Calculated properties

[r2SCAN+rVV10//rev-vdW-DF2] dissociation of adsorbed cyclo[CH(O)CHCH2CHCHCH] into cyclo[CCH(O)CHCHCHCH2]* and H* on Rh(211) (remark: not checked against measurements; the slab's lower magnetic state isn't used): reaction energy with each species adsorbed separately = -0.55 eV
[optB88-vdW//r2SCAN+rVV10] amorphous SiO2 film surface with an areal OH density of 4.1/nm², reaction Ru(dmbd)(CO)3 → Ru(dmbd)(CO)2* + CO (Ru(dmbd)(CO)3 = tricarbonyl(2,3-dimethylbutadiene)ruthenium) at a full inhibitor layer of butylphosphonic acid (bound by BuPO3H2 + OH* → PC4H10O3* + H2O; 3.4 per nm²), less one molecule per cell,, surface cell area 1.45 nm² (remark: not checked against measurements; a spectator ligand has slipped on or left its metal; one patch of a glass that a learned potential made; the slab has a lower form): reaction energy to the fully separated products, referenced to the separated reactants = 1.57 eV